Relaxed structures from a DFT study of Ga on Si's site next to interstitial O in SiGe (F-43m); an ordered alloy

They can include metastable forms, forms that only their symmetry keeps from distorting, and reference structures, such as a clean host or a free molecule. Many lattices were held, and may come from another functional. Learned potentials proposed many of the starting structures, and made any amorphous part.

A supercell with the defect (1 Ga, 32 Ge, 1 O and 31 Si atoms, charge -1), relaxed in r2SCAN:
65
Lattice="-0.0001 0 -11.0936 11.0935 0 0.0001 0 -11.0935 0" pbc="T T T"
Ge 11.074 -11.067 -11.061
Ge 2.774 -8.317 -11.072
Ge 8.334 -8.307 -11.08
Ge 5.562 -5.521 -11.08
Ge 2.798 -2.795 -11.07
Ge 5.566 -11.089 -11.045
Si 1.372 -9.7 -9.691
Si 6.943 -9.699 -9.69
Si 4.165 -6.931 -9.711
Si 9.725 -6.928 -9.698
Si 1.402 -4.175 -9.714
Si 6.94 -4.134 -9.697
Si 4.162 -1.401 -9.694
Si 9.682 -1.364 -9.708
Ge 11.075 -2.787 -8.353
Ge 0.012 -8.313 -8.298
Ge 5.542 -8.321 -8.311
Ge 2.764 -5.58 -8.334
Ge 8.318 -5.547 -8.32
Ge 5.556 -2.756 -8.302
Ge 2.766 -0.009 -8.32
Ge 8.292 -0.005 -8.317
Si 9.665 -9.704 -6.971
Si 4.167 -4.21 -6.987
Si 1.359 -1.408 -6.962
Si 4.15 -9.714 -6.929
Si 1.405 -6.947 -6.912
Si 6.931 -6.935 -6.926
Si 9.702 -4.163 -6.934
Si 6.917 -1.365 -6.907
Ge 11.089 -5.571 -5.554
Ge 2.741 -2.878 -5.643
Ge 8.299 -2.777 -5.553
Ge 11.002 -0.031 -5.623
Ge 5.519 -11.087 -5.511
Ge 2.771 -8.347 -5.52
Ge 8.306 -8.341 -5.54
Ge 5.533 -5.56 -5.539
Si 1.272 -9.743 -4.274
Si 4.108 -1.504 -4.29
Si 9.705 -6.948 -4.161
Si 1.363 -4.186 -4.173
Si 6.919 -4.157 -4.158
Si 9.686 -1.415 -4.165
Si 6.918 -9.694 -4.116
Si 4.173 -6.952 -4.125
Ge 2.513 -0.26 -3.067
Ge 11.09 -8.352 -2.781
Ge 2.774 -5.547 -2.772
Ge 8.374 -5.494 -2.785
Ge 0.014 -2.769 -2.794
Ge 5.512 -2.767 -2.783
Ge 8.325 -0.004 -2.765
Ge 5.71 -8.157 -2.711
O 3.795 -10.167 -2.603
Si 9.7 -9.707 -1.366
Si 1.391 -6.949 -1.398
Si 4.16 -4.164 -1.372
Si 9.735 -4.127 -1.415
Si 6.911 -1.375 -1.391
Si 4.397 -9.491 -1.273
Si 7.049 -6.811 -1.342
Ga 1.363 -1.404 -1.323
Ge 0.004 -5.545 -0.018
Ge 8.32 -2.764 -0.02

A supercell with the defect (1 Ga, 32 Ge, 1 O and 31 Si atoms, charge -1), relaxed in HSE06:
65
Lattice="-0.0001 0 -11.0936 11.0935 0 0.0001 0 -11.0935 0" pbc="T T T"
Ge 11.071 -11.064 -11.059
Ge 2.774 -8.314 -11.068
Ge 8.333 -8.307 -11.08
Ge 5.563 -5.523 -11.081
Ge 2.8 -2.798 -11.069
Ge 5.567 -11.09 -11.044
Si 1.371 -9.698 -9.689
Si 6.943 -9.698 -9.691
Si 4.166 -6.929 -9.709
Si 9.724 -6.928 -9.699
Si 1.402 -4.176 -9.713
Si 6.94 -4.135 -9.698
Si 4.163 -1.401 -9.694
Si 9.681 -1.364 -9.707
Ge 11.077 -2.787 -8.352
Ge 0.011 -8.313 -8.297
Ge 5.544 -8.321 -8.31
Ge 2.765 -5.58 -8.332
Ge 8.319 -5.548 -8.319
Ge 5.557 -2.758 -8.302
Ge 2.767 -0.009 -8.32
Ge 8.292 -0.005 -8.317
Si 9.664 -9.703 -6.972
Si 4.167 -4.209 -6.987
Si 1.361 -1.406 -6.961
Si 4.151 -9.714 -6.93
Si 1.405 -6.946 -6.913
Si 6.931 -6.935 -6.926
Si 9.703 -4.162 -6.935
Si 6.917 -1.365 -6.908
Ge 11.09 -5.571 -5.554
Ge 2.742 -2.877 -5.641
Ge 8.3 -2.777 -5.554
Ge 11.002 -0.03 -5.624
Ge 5.522 -11.088 -5.513
Ge 2.772 -8.345 -5.522
Ge 8.307 -8.34 -5.539
Ge 5.534 -5.56 -5.538
Si 1.272 -9.741 -4.277
Si 4.112 -1.503 -4.29
Si 9.705 -6.947 -4.161
Si 1.363 -4.186 -4.175
Si 6.919 -4.157 -4.159
Si 9.685 -1.413 -4.168
Si 6.918 -9.694 -4.118
Si 4.172 -6.951 -4.126
Ge 2.517 -0.255 -3.07
Ge 11.091 -8.352 -2.781
Ge 2.775 -5.547 -2.772
Ge 8.374 -5.496 -2.785
Ge 0.009 -2.774 -2.798
Ge 5.514 -2.769 -2.782
Ge 8.325 -0.005 -2.766
Ge 5.706 -8.161 -2.71
O 3.78 -10.166 -2.591
Si 9.699 -9.705 -1.368
Si 1.39 -6.948 -1.398
Si 4.161 -4.166 -1.373
Si 9.733 -4.129 -1.414
Si 6.912 -1.375 -1.391
Si 4.393 -9.492 -1.27
Si 7.047 -6.813 -1.344
Ga 1.359 -1.406 -1.325
Ge 0.004 -5.545 -0.017
Ge 8.321 -2.765 -0.018

A supercell with the defect (1 Ga, 32 Ge, 1 O and 31 Si atoms, charge -1), relaxed in PBEsol:
65
Lattice="-0.0001 0 -11.0936 11.0935 0 0.0001 0 -11.0935 0" pbc="T T T"
Ge 11.068 -11.064 -11.052
Ge 2.767 -8.327 -11.082
Ge 8.33 -8.312 -11.08
Ge 5.559 -5.521 -11.078
Ge 2.797 -2.802 -11.068
Ge 5.558 -0.002 -11.045
Si 1.368 -9.698 -9.685
Si 6.936 -9.701 -9.693
Si 4.162 -6.94 -9.72
Si 9.721 -6.931 -9.698
Si 1.399 -4.178 -9.712
Si 6.94 -4.134 -9.697
Si 4.159 -1.406 -9.692
Si 9.676 -1.366 -9.704
Ge 11.075 -2.787 -8.351
Ge 0.011 -8.309 -8.292
Ge 5.54 -8.321 -8.311
Ge 2.764 -5.588 -8.339
Ge 8.317 -5.549 -8.32
Ge 5.56 -2.754 -8.3
Ge 2.765 -0.011 -8.319
Ge 8.286 -0.005 -8.316
Si 9.663 -9.704 -6.974
Si 4.171 -4.216 -6.996
Si 1.359 -1.407 -6.958
Si 4.15 -9.716 -6.93
Si 1.407 -6.946 -6.907
Si 6.93 -6.936 -6.925
Si 9.702 -4.163 -6.934
Si 6.914 -1.361 -6.899
Ge 2.741 -2.887 -5.65
Ge 11.088 -5.569 -5.552
Ge 8.299 -2.778 -5.553
Ge 10.997 -0.032 -5.622
Ge 5.515 -11.085 -5.502
Ge 2.771 -8.35 -5.519
Ge 8.304 -8.345 -5.54
Ge 5.532 -5.562 -5.537
Si 1.267 -9.742 -4.272
Si 4.104 -1.51 -4.291
Si 9.703 -6.949 -4.163
Si 1.364 -4.183 -4.173
Si 6.917 -4.157 -4.158
Si 9.687 -1.417 -4.163
Si 6.916 -9.694 -4.113
Si 4.172 -6.955 -4.125
Ge 2.513 -0.258 -3.062
Ge 11.088 -8.349 -2.779
Ge 2.774 -5.547 -2.774
Ge 8.383 -5.486 -2.788
Ge 0.033 -2.753 -2.79
Ge 5.513 -2.766 -2.782
Ge 8.325 -0.006 -2.765
Ge 5.719 -8.147 -2.71
O 3.83 -10.16 -2.648
Si 9.699 -9.707 -1.367
Si 1.387 -6.945 -1.398
Si 4.16 -4.166 -1.375
Si 9.744 -4.118 -1.417
Si 6.911 -1.376 -1.389
Si 4.402 -9.492 -1.28
Si 7.058 -6.798 -1.337
Ga 1.371 -1.39 -1.304
Ge -0.001 -5.545 -0.017
Ge 8.32 -2.766 -0.021

A supercell with the defect (1 Ga, 32 Ge, 1 O and 31 Si atoms, charge -1), relaxed in RPBE:
65
Lattice="-0.0001 0 -11.0936 11.0935 0 0.0001 0 -11.0935 0" pbc="T T T"
Ge 2.765 -8.328 -11.082
Ge 8.331 -8.311 -11.078
Ge 5.56 -5.521 -11.077
Ge 2.806 -2.81 -11.06
Ge 11.061 -11.057 -11.048
Ge 5.557 -0.003 -11.045
Si 1.368 -9.697 -9.683
Si 6.936 -9.701 -9.693
Si 4.162 -6.941 -9.721
Si 9.723 -6.93 -9.698
Si 1.399 -4.182 -9.71
Si 6.94 -4.133 -9.696
Si 4.161 -1.406 -9.688
Si 9.674 -1.367 -9.704
Ge 11.074 -2.787 -8.354
Ge 0.012 -8.308 -8.291
Ge 5.54 -8.322 -8.312
Ge 2.764 -5.591 -8.338
Ge 8.317 -5.548 -8.32
Ge 5.561 -2.755 -8.297
Ge 2.764 -0.011 -8.319
Ge 8.284 -0.006 -8.316
Si 9.661 -9.702 -6.975
Si 4.171 -4.218 -6.997
Si 1.358 -1.407 -6.959
Si 4.15 -9.716 -6.929
Si 1.408 -6.947 -6.905
Si 6.93 -6.936 -6.926
Si 9.702 -4.163 -6.935
Si 6.914 -1.361 -6.898
Ge 2.739 -2.889 -5.653
Ge 11.087 -5.569 -5.553
Ge 8.299 -2.779 -5.553
Ge 10.995 -0.032 -5.625
Ge 5.516 -11.085 -5.503
Ge 2.773 -8.349 -5.517
Ge 8.303 -8.343 -5.54
Ge 5.531 -5.562 -5.538
Si 1.265 -9.741 -4.275
Si 4.105 -1.513 -4.295
Si 9.703 -6.949 -4.163
Si 1.363 -4.185 -4.173
Si 6.916 -4.157 -4.159
Si 9.686 -1.417 -4.164
Si 6.916 -9.691 -4.113
Si 4.174 -6.954 -4.124
Ge 2.509 -0.263 -3.069
Ge 11.088 -8.35 -2.78
Ge 2.773 -5.547 -2.774
Ge 8.384 -5.484 -2.79
Ge 0.029 -2.755 -2.792
Ge 5.511 -2.766 -2.783
Ge 8.324 -0.005 -2.766
O 3.836 -10.155 -2.653
Ge 5.723 -8.142 -2.707
Si 9.697 -9.706 -1.368
Si 1.387 -6.947 -1.399
Si 4.162 -4.169 -1.376
Si 9.744 -4.118 -1.417
Si 6.909 -1.376 -1.391
Si 4.402 -9.49 -1.279
Si 7.063 -6.795 -1.334
Ga 1.373 -1.392 -1.294
Ge 0 -5.545 -0.018
Ge 8.319 -2.766 -0.022
